Formula & System & Method & Remark & ¹⁰¹Ru NQCC (eQV_zz/h) [MHz] \\
\hline
diamond (C) & Ru$_{\mathrm{C}}$, charge -1, spin 1/2, about C3v symmetry, nucleus: Ru with 12 C at 1.81 to 2.58 Å, part of the defect and with the most spin & DD-PBE0 on HSE06 geometries & not checked against measurements & -319 \\